Computed values

At the GGA-PBEsol level, a neutral vacant tin site (Va_Sn) in AgGa6Sn (P4/mmm, No. 123) (32-atom supercell) shows a mean density of states in a window of roughly ±0.4 eV centred on EF of 0.423 states/eV per atom.
At the r2SCAN meta-GGA level, PbSbO2I (P21/m, No. 11) shows a bulk elastic modulus of 26 GPa.
At the WC level, the HgZn2S3(11-20) surface (R3m, No. 160) (5.8 Å thick film) shows an IP of 6.06 eV.
At the rVV10 level, a 2D sheet of InAlSe3 (R3m, No. 160) (1L) shows a nearest-neighbor distance averaged over all atoms of 2.515 Å, a geometric thickness (center to center of the outermost atoms) of 6.555 Å and an a-axis lattice constant of 3.984 Å.